Computed values

Formula & System & Functional & Remark & Lowest segregation energy, referenced to a substitutional site in bulk RhAl (negative values favour segregation) [eV] \\
\hline
Sn substituting for Rh at the Σ3 (111)[1-10] symmetric tilt grain boundary in CsCl-type RhAl & one solute atom per 0.61 nm² & RPBE & not checked against measurements; the solute relaxes over 1 Å off that site & -2.25 \\